DFT results

Compound	Space group	Case	Theory	Remark	Lowest stable charge [e]
o-hafnium(IV) oxide	Pca2₁, no. 29	Mg_{Hf} defect	DFT-HSE06	shallow levels aren't counted	-2